Calculated properties

WIr2Ga, (110) surface slab, with a thickness of about 10 Å
functional: r2SCAN meta-GGA
density of states within about 0.2 eV of the Fermi energy: 0.581 states/eV per atom

ScPtGe in Pnma, (001) surface, 11.1 Å film
functional: GGA-PBEsol
remark: doubtful
density of states within about 0.2 eV of the Fermi energy: 0.512 states/eV per atom

cubic MgHfNiZn in F-43m, #216
functional: r2SCAN meta-GGA
density of states within about 0.2 eV of the Fermi energy: 0.514 states/eV per atom
average Fermi velocity: 4.131 10⁵ m/s

(110)-oriented cubic MgRhSb surface in F-43m, #216, slab thickness = 13.1 Å
functional: GGA-PBEsol
density of states within about 0.2 eV of the Fermi energy: 0.595 states/eV per atom

(100)-oriented orthorhombic VNiSi surface in Pnma, #62, slab thickness = 8.9 Å
functional: PBEsol+SOC
density of states within about 0.2 eV of the Fermi energy: 0.876 states/eV per atom
maximum spin magnetic moment on a single atom: 1.273 μ_B
maximum on-site orbital magnetic moment (absolute value): 0.016 μ_B

(101)-oriented tetragonal MgSc5Ir4 surface in P4/mmm, #123, slab thickness = 12.3 Å
functional: GGA-PBEsol
density of states within about 0.2 eV of the Fermi energy: 0.582 states/eV per atom

trigonal LaAu2ZnAl2 in P-3m1, #164
functional: WC
density of states within about 0.2 eV of the Fermi energy: 0.519 states/eV per atom

(11-20)-oriented hexagonal V4InGaC2 surface in P-6m2, #187, slab thickness = 4.4 Å
functional: r2SCAN+rVV10
remark: doubtful
density of states within about 0.2 eV of the Fermi energy: 0.417 states/eV per atom

(100)-oriented tetragonal In5N2P2Sb surface in I-4m2, #119, slab thickness = 7.8 Å
functional: HSE06 hybrid DFT
density of states within about 0.2 eV of the Fermi energy: 0.094 states/eV per atom

FeRh2Sn in I4/mmm, (100) surface, 4.1 Å film
functional: GGA-PBEsol
density of states within about 0.2 eV of the Fermi energy: 1.005 states/eV per atom
spin polarization near the Fermi level: -42.41 %
maximum spin magnetic moment on a single atom: 3.094 μ_B

tetragonal SrMgZnGe2 in I-4m2, #119
functional: GGA-PBEsol
density of states within about 0.2 eV of the Fermi energy: 0.360 states/eV per atom
polycrystalline shear modulus in the Voigt-Reuss-Hill approximation: 29.17 GPa
aggregate Young's modulus Y (VRH): 74.39 GPa
elastic constant C11: 99.70 GPa
elastic constant C12: 27.00 GPa
elastic constant C13: 38.96 GPa

(100)-oriented tetragonal Pd8Au surface in I4/mmm, #139, slab thickness = 8.3 Å
functional: HSE06 hybrid DFT
density of states within about 0.2 eV of the Fermi energy: 1.048 states/eV per atom